Computed values

Calculations on AuIn2 [I4/mmm] with RPBE yield a near-Fermi-level density of states (DOS, window half-width ≈ 0.2 eV) of 0.395 states/eV per atom and a mean magnitude of the group velocity on the Fermi surface of 12.27 10⁵ m/s.